Computed values

Rb$_{2}$CuTaSe$_{4}$ (space group Fddd) was studied in r2SCAN+rVV10, where its ΔE$_{f}$ equals -1.11 eV per atom.
Ge$_{5}$Sb$_{2}$Se$_{8}$ (space group Cm) was studied in r2SCAN+rVV10, where its ΔE$_{f}$ equals -0.21 eV per atom.